Formula, Space group, System, Method, Remark, Result
perovskite BaTiO3 with 1 Bi for Ba and 1 K for Ba in 8 formula units, -, "lowest arrangement found, stress-free, space group Cm, pseudocubic axes a ≤ b ≤ c", DFT-PBEsol, not checked against measurements; functionals give different space groups, lattice constant a 3.931 Å; lattice constant b 3.931 Å; lattice constant c 4.097 Å; volume per formula unit 63.32 Å³; mean bond angle at the anions that join octahedra 170.2 degrees
gas-phase ion-pair formation e⁻ + BMe2(OPh) → BMe(OPh)⁺ + CH3⁻ + e⁻, -, -, CCSD(T)//ωB97X-D3(BJ), not checked against measurements, thermochemical threshold energy at 0 K 10.12 eV
extra Sn atom in H-free amorphous silicon oxycarbide with 9% C, -, "charge 0, mean over cells", DD-PBE0 on r²SCAN geometries, not checked against measurements; the glass is a bond-switching model; an electronic state is unsure; a lower path may be missing, barrier to migrate 10 Å from its lowest site 3.46 eV
Ti, P63/mmc, -, DFT (r2SCAN), not checked against measurements, bulk ballistic conductance per area at 300 K (along [11-20]) 0.612 ×10¹⁵ S/m²
SiH₃N(C(CH₃)(NCH(CH₃)₂))(CH(CH₃)₂)* → iPr-amd* + SiH₃* on Cu(111), -, "iPr-amd: N,N'-diisopropylacetamidinate", rev-vdW-DF2, "not checked against measurements; a lower, chelated state may have been missed", reaction energy (each species adsorbed separately) -0.10 eV
the aqueous cleavage of the Si-O bond of SiF3-OTi(OH)3 (a cluster model of a silicate of Ti) by OH⁻, -, "3 further explicit waters, etchant at 1 mol/L, associative path", ωB97M-V/C-PCM//B3LYP-D4, "this method missed its lab check; includes the metal's uptake of water; the metal may hold too few waters; forms with a further bridge, which can be much lower, were left out", "Gibbs energy of the reactant complex relative to the separated reactants (25 °C) -51.9 kJ/mol; Gibbs energy of the first transition state relative to the separated reactants (Si-O forms and H transfer, 25 °C) -31.5 kJ/mol; Gibbs energy of the first intermediate relative to the separated reactants (adduct, 25 °C) -71.6 kJ/mol; Gibbs energy of the second transition state relative to the separated reactants (Si-O forms, 25 °C) -48.4 kJ/mol; Gibbs energy of the second intermediate relative to the separated reactants (adduct, 25 °C) -48.6 kJ/mol; Gibbs energy of the third intermediate relative to the separated reactants (adduct, 25 °C) -50.7 kJ/mol"
bare rutile TiO2(110), -, "C atom (in C2H3O2; bonded to 2 O and C) of reacted acetic acid (split into C2H3O2 (on Ti) and H (on O)), coverage 0.87 per nm²", HSE06 ΔSCF on r²SCAN+rVV10 geometries, "not checked against measurements; other products may be lower; less sure, as electrons probably drifted into a level that the hole pulls down", core-level C 1s binding-energy shift (relative to C bonded to 2 O and C in gaseous AcOH) -0.53 eV
interstitial O near the interface of SiO2 on 4H-SiC(11-20), -, "0.4 Å into the amorphous SiO2 from interface 2, bonded to 1 C + 2 Si at charge 0, bonded to 2 Si at charge -2", hybrid DFT (HSE06), one site in one model; its rebonding leaves an atom further out short of a bond; its depth differs with its charge; this method missed its lab check, transition level above valence band of amorphous SiO2 (-1/-2) 4.06 eV; transition level below conduction band of amorphous SiO2 (-1/-2) 3.42 eV